compound  space group  system  functional  remark  surface energy σ [J/m^2]
Sc3S2  R-3c  (0001) surface, 11.7 Å film  DFT-r2SCAN  -  1.3
HgBiAs(11-20) surface  P3m1  film 6.1 angstroms in thickness  DFT (LDA)  doubtful: it includes the strain energy of another functional's geometry  0.4
Ta3Ni2(110) surface  I4/mmm  film 6.7 angstroms in thickness  r2SCAN+rVV10  -  2.9
ScSb(11-20) surface  P6_3/mmc  film 4.1 angstroms in thickness  DFT-PBEsol  -  0.9
W2Si(010) surface  Fddd  film 6.3 angstroms in thickness  N12  doubtful: it includes the strain energy of another functional's geometry  2.9
YTlGeBr6  P312  (11-20) surface, 10.8 Å film  r2SCAN+SOC  doubtful: it includes the strain energy of another functional's geometry  0.2
SrPd2Al  R-3m  (10-10) surface, 10.0 Å film  optPBE-vdW  doubtful: it includes the strain energy of another functional's geometry  1.2
PtB(10-10) surface  P-3m1  film 13.3 angstroms in thickness  DFT-PBEsol  -  1.8
In2Al3P2As3(100) surface  C2  film 4.5 angstroms in thickness  r2SCAN+SOC  doubtful: it includes the strain energy of another functional's geometry  1.2
beta′-TiNi2Al(110) surface  -  film 8.2 angstroms in thickness  WC  doubtful: it includes the strain energy of another functional's geometry  2.0
IrB2(100) surface  Pmmn  film 7.8 angstroms in thickness  DFT (LDA)  doubtful: it includes the strain energy of another functional's geometry  2.3
CaAuBiSe3(010) surface  P2_1/m  film 8.1 angstroms in thickness  DFT-r2SCAN  doubtful: it includes the strain energy of another functional's geometry  0.4
InAlS2(110) surface  C2/m  film 15.2 angstroms in thickness  DFT-r2SCAN  doubtful: it includes the strain energy of another functional's geometry  0.7
HfRuNiSi2(100) surface  I-4m2  film 3.8 angstroms in thickness  DFT (LDA)  doubtful: it includes the strain energy of another functional's geometry  2.3
La2Au(001) surface  Pnma  film 18.8 angstroms in thickness  DFT-HSE06  doubtful: it includes the strain energy of another functional's geometry  0.8
MgLu2TiO6(11-20) surface  R-3  film 10.9 angstroms in thickness  BEEF-vdW  doubtful: it includes the strain energy of another functional's geometry  1.0